Computed values

Crystal & Symmetry & System & Method & Remark & Result \\
\hline
Ni2V2O7 & C2/m & - & r2SCAN+rVV10 & - & magnetic moment 0.4 μB/atom \\
orthorhombic YGa4Al & Pmma, No. 51 & - & HISS & - & electronic density of states near the Fermi level (within about 0.4 eV) 0.285 states/eV per atom \\
(11-20) trigonal NiPtBi2 surface & P-3m1, No. 164 & 6.4 Å thick film & DFT-PBEsol & - & work function φ 4.5 eV \\
rhombohedral BaCaPt3Cu & R3m, No. 160 & - & DFT-r2SCAN & - & cell volume per atom 19 Å3/atom \\
tetragonal WMo8 & I4/mmm, No. 139 & - & EAM (force field) & - & frequency of the lowest Γ-point optical mode (negative values denote imaginary frequencies) 120.2 cm⁻¹ \\
2H-TaS2 & P63/mmc & As substituting for Ta, 1 in 8 & rVV10 & doubtful: the cells may differ in a second way, such as a distortion that only some of them made, so their differences needn't come from the stated change & electronic density of states near the Fermi level (within about 0.4 eV) 0.521 states/eV per atom \\
PtPd4Bi & C2/m & Sn substituting for Bi, 1 in 6 & DFT-r2SCAN & - & electronic density of states near the Fermi level (within about 0.4 eV) 0.736 states/eV per atom \\
(11-20) trigonal BeCdHgS3 surface & P3m1, No. 156 & 7.8 Å thick film & revTPSS & - & conduction band minimum below the vacuum level 4.1 eV \\
Nb5CrMn4 & P4/mmm & - & HSE12 & - & magnetic moment 0.1 μB/atom \\
Ca2Cu4ZnGe3 & P-4m2 & neutral Zn-on-Cu antisite (site 2 of 3), 30-atom cell, from the pure elements & MS-B86bl & doubtful: it includes the strain energy of another functional's geometry & E_f 0.0 eV \\
hexagonal Ta2Nb4VN7 & P-6m2, No. 187 & - & DFT-r2SCAN & - & computed ε(lowest unoccupied) − ε(highest occupied) 0.000 eV \\
Zr2Ni2GeSb & Fdd2 & Ta substituting for Zr, 1 in 8 & AM05 & doubtful: it includes the strain energy of another functional's geometry & ΔE_sub 2.0 eV \\
(1 1 0) tetragonal TiNb2CN2 surface & I4/mmm, No. 139 & 4.3 Å thick film & HISS & doubtful & electronic density of states near the Fermi level (within about 0.2 eV) 0.322 states/eV per atom \\
In6PSb5 & C2 & - & DFT-PBEsol & - & cell volume per atom 33 Å3/atom \\
(0001) hexagonal Ca3Sn surface & P63/mmc, No. 194 & 11.1 Å thick film & DFT-r2SCAN & - & electronic density of states near the Fermi level (within about 0.2 eV) 0.663 states/eV per atom \\
NiAs-type IrSb & - & Ru_{Ir}, 1 in every 24 substituted & rMS-RPBEl & - & electronic density of states near the Fermi level (within about 0.4 eV) 0.486 states/eV per atom \\
(1 0 1) tetragonal Sc5Ir4In surface & P4/mmm, No. 123 & 9.2 Å thick film & DFT-HSE06 & doubtful: it includes the strain energy of another functional's geometry & specific surface energy 2.1 J/m2 \\
cubic perovskite TlMnCl3 & Pm-3m & Fe substituting for Mn, 1 in 6 & HISS & - & computed ε(lowest unoccupied) − ε(highest occupied) 5.090 eV; total spin magnetic moment of the cell 1 μ_B; maximum atom-resolved spin moment 4.594 μ_B \\
(0 1 0) monoclinic In2Al3P4Sb surface & Cm, No. 8 & 8.2 Å thick film & DFT-PBEsol & - & specific surface energy 0.7 J/m2 \\
monoclinic In5Al3P3As5 & Pm, No. 6 & As_{P} (q = 0) (next to 4 In), relative to the pure elements, supercell of 32 atoms & AM05 & doubtful: it includes the strain energy of another functional's geometry & E_f 0.1 eV \\
(0 0 1) orthorhombic LiO surface & Pnma, No. 62 & 6.2 Å thick film & DFT-r2SCAN & - & specific surface energy 1.0 J/m2 \\
MoCu & P4/mmm & (110) surface, 5.4 Å film & r2SCAN+rVV10 & - & electronic density of states near the Fermi level (within about 0.2 eV) 1.390 states/eV per atom \\
Cd3Zn2S5 & C2 & (100) surface, 17.9 Å film & HISS & - & conduction band minimum below the vacuum level 4.6 eV \\
rhombohedral Ti3Nb2Al2 & R-3m, No. 166 & - & DFT (LDA) & doubtful: it includes the strain energy of another functional's geometry & formation energy -0.2 eV/atom \\